Simulation summary

crystal & space group & theory & remark & surface energy [J/m^2] \\
\hline
cubic Zn4P6N12S(310) surface & I-43m, #217 & r²SCAN & may be polar & 2.27 \\